DFT results

At the r²SCAN+SOC level, Zr4CuIn3 (P4/mmm) shows an average volume per atom of 20.7 Å3/atom.
At the GGA-PBEsol level, tetragonal Hf-Fe-Ir compound Hf3FeIr2 (P4/mmm) (biaxially strained by +1.2% in the (001) plane) (remark: doubtful) shows a magnetization M of 0.10 μB/atom.
At the r²SCAN level, triclinic Sn2GeTeSe3 (P1) (P1 ordering, 42% unlike pairs) shows a ΔHf of -0.25 eV atom⁻¹.
According to GGA-PBEsol, monoclinic Mg2Ge2P3As (Pm) (P1 ordering, 58% unlike pairs) has an average volume per atom of 22.8 Å3/atom.
According to GGA-PBEsol, monoclinic yttrium copper tin sulfide YCuSnS3 (P2_1/m) has a total (electronic + ionic) dielectric constant of 32.3.
According to HSE, tetragonal Cu2HgSiS4 (I-42m) (pressure: 6 GPa) has a me* of 0.23 mₑ.
According to HSE, rhombohedral Rh-Cu compound Rh2Cu3 (R-3m) has an incompressibility of 179 GPa.
According to GGA-PBEsol, rhombohedral cadmium metasilicate (R-3) has a stiffness matrix element C33 of 275.2 GPa, a stiffness matrix element C44 of 41.60 GPa, a VRH Poisson's ratio of 0.334, a vL (polycrystal) of 6.835 km/s, a transverse sound velocity vt of the polycrystalline aggregate of 3.417 km/s and a θD^el of 522.5 K.
At the r²SCAN level, monoclinic Ca-Co-Au compound Ca2CoAu3 (C2/m) shows a magnetization M of 0.00 μB/atom.
At the r²SCAN level, Ruddlesden–Popper Sr3Ti2O7 (I4/mmm) (biaxially strained by +0.75% in the (100) plane) shows an energy difference ΔE with respect to the unstrained lattice of 1.257 meV/atom and an average in-plane normal stress (+ tensile, − compressive) of 2.329 GPa.
At the r²SCAN level, orthorhombic V3GeN (Cmcm) (biaxially strained by +1.2% in the (001) plane) shows a longest center-to-vertex distance in the V coordination polyhedron of 2.026 Å and a strain perpendicular to the (001) plane of -0.998 %.
At the GGA-PBEsol level, MnAgCu2 (R-3m) shows a magnetization M of 0.00 μB/atom.